DFT results

| formula | space group | functional | formation enthalpy [eV atom⁻¹] | measured |
|---|---|---|---|---|
| Ge2LaO7Sc | C2 | DFT (r2SCAN) | -2.78 | - |
| Cu4P2Y | P42/mnm | DFT (r2SCAN) | -0.60 | - |
| tetragonal tungsten disilicide | I4/mmm | DFT (r2SCAN) | -0.31 | formation enthalpy = -22.2 kcal/mol (298 K, listed as formation energy) |
| AgGaHg2Se4 | I-42m | hybrid DFT (HSE06) | -0.45 | - |